* strontium silver iron chloride SrAgFe2Cl8 in C2/m, No. 12: r2SCAN+U+rVV10 valence-band separation Ev1 − Ev2 within the VBM spin channel 0.32 eV
* Dy6Zn23 in Fm-3m: r²SCAN shear modulus 48.9 GPa, elastic modulus 123 GPa, ν 0.26, ρ 8.37 g/cm^3, incompressibility K 86.1 GPa, universal elastic anisotropy index 0.27
* lithium thallium cadmium bromide LiTl2CdBr5 in Cmc21, No. 36: r2SCAN+rVV10 EFG Vzz (Li) 0.091 ×10²¹ V/m², EFG asymmetry parameter η at the Li site 0.40, magnitude of CQ(Li) 0.088 MHz, highest pure quadrupole resonance frequency of lithium 0.045 MHz, EFG Vzz (Cd) -3.46 ×10²¹ V/m², EFG asymmetry parameter η at the Cd site 0.92
* SrRh2Zn2 intermetallic in I4/mmm, No. 139: r²SCAN average QTAIM atomic volume of Sr 18.1 Å^3, average QTAIM atomic volume of Rh 22.3 Å^3, average QTAIM atomic volume of Zn 15.9 Å^3
* Ba3In2Sn4 intermetallic in C2/m, No. 12: r²SCAN 46 component of the elastic stiffness tensor in Voigt notation -0.6 GPa
* Heusler HfPd2Sn in Fm-3m, No. 225: r²SCAN (remark: elastically unstable) 11 component of the elastic stiffness tensor in Voigt notation 157 GPa, 12 component of the elastic stiffness tensor in Voigt notation 167 GPa, 44 component of the elastic stiffness tensor in Voigt notation 72.4 GPa
* Sr2Ca3Ga4 intermetallic in P21/c, No. 14: r²SCAN number of 4s electrons per gallium atom in filled states 1.5, occupied Ga 4s band centre relative to EF -5.86 eV, number of 4p electrons per gallium atom in filled states 3.0, occupied Ga 4p band centre relative to EF -1.29 eV
* C9H12O3S in P21, No. 4: r2SCAN+rVV10 E_f -0.29 eV/atom